DFT results

When cubic Li3N (space group Pm-3m) (+2% uniaxial deformation along [001], cell otherwise fixed) is calculated with r²SCAN, the energy relative to the unstrained cell is 1.272 meV/atom and the uniaxial stress, positive in tension is 2.254 GPa.

We ran PBEsol on tetragonal Ca4SbTe2Cl (space group I4/mmm) (remark: without LO-TO splitting) and found that its top optical phonon is 191 cm-1.

When antiperovskite Sr3SnO (space group Pm-3m) (ε_biax = +2.4% in the (001) plane) is calculated with N12, the lowest optical phonon at the zone centre (negative if imaginary) is 83.07 cm⁻¹.

We ran PBEsol on trigonal ScZr2N3 (space group P-3m1) and found that its energy of formation is -2.01 eV/atom.

We ran HSE06 on cubic Pb2AlTaO6 (space group Fm-3m) (remark: without LO-TO splitting) and found that its top optical phonon is 848 cm-1.

We ran HSE06+D3(BJ) on trigonal Sn4TiS4Se6 (space group P3m1) and found that its volume is 22.7 Å³/atom.

When monoclinic Y4PSbBi2 (space group P2/m) is calculated with r2SCAN+D3(BJ), the volume is 28.4 Å³/atom.

When tetragonal YMo5 (space group P4/mmm) (using the ScMo5 cell parameters) is calculated with PBEsol, the density of states within about 0.2 eV of the Fermi level is 0.738 states/eV per atom, the Drude plasma energy (mean over directions) is 6.196 eV, the Drude plasma energy (in the basal plane) is 6.813 eV, the Drude plasma energy (along c) is 4.724 eV, the resistivity times mean free path, ρλ (mean over directions) is 7.808 10⁻¹⁶ Ω m² and the resistivity times mean free path, ρλ (in the basal plane) is 6.408 10⁻¹⁶ Ω m².

We ran PBE0 on cubic Ca3MgSe4 (space group Pm-3m) and found that its computed band gap is 2.62 eV.

When trigonal Sn3S2Se4 (space group P3m1) is calculated with HSE06+D3(BJ), the elastic constant C13 is 17.36 GPa, the elastic constant C33 is 40.01 GPa, the elastic constant C44 is 13.72 GPa and the Poisson's ratio (Hill average) is 0.244.

When Sr2Y3ScO8 (space group Pmn21) is calculated with SevenNet-l3i5 (machine-learned potential), the energy of formation is -3.32 eV/atom.

When Ti3Mo2Zr3C8 (space group P3m1) is calculated with PBEsol, the elastic constant C33 is 179.3 GPa, the elastic constant C44 is 37.54 GPa, the Poisson's ratio (Hill average) is 0.436, the longitudinal speed of sound in a polycrystal is 6.225 km/s, the transverse speed of sound in a polycrystal is 2.091 km/s and the elastic Debye temperature is 294.6 K.

When rhombohedral Sc2Pt3Al (space group R-3m) is calculated with AM05, the density of states within about 0.2 eV of the Fermi level is 0.515 states/eV per atom.

When trigonal AlGa3N2As2 (space group P3m1) is calculated with PET-MAD-S 1.6 (machine-learned potential), the volume is 16.6 Å³/atom.

We ran r²SCAN on cubic Sr2RuH6 (space group Fm-3m) (ε_biax = +1% in the (001) plane) (remark: without LO-TO splitting) and found that its top optical phonon is 1781 cm-1.

We ran WC on Na2InGaSe4 (space group I-4) and found that its hole mass (harmonic mean over directions) is 0.471 m_e.

When Ti3Si4C7 (space group R3m) is calculated with MACE-MPA-0 (machine-learned potential), the energy of formation is -0.14 eV/atom.

When BaSrAuBi (space group F-43m) is calculated with r2SCANh, the volume is 34.1 Å³/atom.

When tetragonal LaRh2B2P (space group I4/mmm) is calculated with PBEsol, the elastic constant C33 is 214.1 GPa, the elastic constant C44 is 3.25 GPa and the Poisson's ratio (Hill average) is 0.392.

When MnP-type PtSi (uniaxial strain ∥ [001]: +2%) is calculated with HSE06, the density of states within about 0.2 eV of the Fermi level is 0.185 states/eV per atom, the energy relative to the unstrained cell is 3.343 meV/atom and the uniaxial stress, positive in tension is 3.891 GPa.

When trigonal Hg4SiGe3Te4 (space group P3m1) (ε_biax = -2.25% in the (0001) plane) is calculated with r²SCAN, the density of states within about 0.4 eV of the Fermi level is 0.217 states/eV per atom and the mean in-plane stress, positive in tension is -0.666 GPa.

When tetragonal MnCo2CuN (space group P4/mmm) is calculated with r2SCAN+rVV10, the energy of formation is -0.14 eV/atom.

We ran PBEsol on monoclinic SnPbBe2SeTe3 (space group Pm) (remark: without LO-TO splitting) and found that its top optical phonon is 465 cm-1.

When trigonal SrVZnF6 (space group P312) is calculated with r²SCAN, the net moment is 0.33 μB/atom.

We ran PET-MAD-S 1.6 (machine-learned potential) on tetragonal HfThBr8 (space group I-4m2) and found that its lowest optical phonon at the zone centre (negative if imaginary) is 21.29 cm⁻¹.

When ZrGeO4 (space group I41/a) (+0.75% biaxial strain in the (001) plane) is calculated with HSE06, the computed band gap is 5.74 eV.

When rhombohedral MgZr2N (space group R3m) is calculated with HSE06 (remark: doubtful: it includes the strain energy of another functional's geometry), the energy of formation is -0.94 eV/atom.

We ran PBEsol on rhombohedral Pd3Si2 (space group R-3m) (ε_biax = -2.4% in the (0001) plane) (remark: doubtful) and found that its energy relative to the unstrained cell is 14.97 meV/atom.

We ran PBEsol on InAlPAs (space group Pmm2) (+2% biaxial strain in the (001) plane) (remark: without LO-TO splitting) and found that its top optical phonon is 386 cm-1.

When rhombohedral CuInTe2 (space group R3m) is calculated with MACE-MPA-0 (machine-learned potential), the lowest optical phonon at the zone centre (negative if imaginary) is 35.87 cm⁻¹.

When orthorhombic ZrPtZn (space group Cmcm) is calculated with rMS-RPBEl, the density of states within about 0.2 eV of the Fermi level is 0.517 states/eV per atom.

When rhombohedral V3Mo3Sb2 (space group R32) is calculated with r²SCAN, the density of states within about 0.2 eV of the Fermi level is 0.622 states/eV per atom.